Simulation summary

| crystal | space group | system | functional | remark | ideal compressive strength (first maximum of the true stress) [GPa] | compressive strain (L_0 − L)/L_0 at the stress peak [%] |
|---|---|---|---|---|---|---|
| TiAl | P4/mmm, no. 123 | L10 structure, in compression along [001], other stresses relaxed | RPBE | not checked against measurements; in r2SCAN an instability sets in before the peak | 9.26 | 12.9 |